{"formula": "monoclinic Li2TaNbO6", "sg": "C2, No. 5", "xc": "DFT (r2SCAN)", "remark": "doubtful: it includes the strain energy of another functional's geometry", "mixing energy relative to LiNbO3 and LiTaO3 in the C2/m structure [meV atom⁻¹]": 0.818}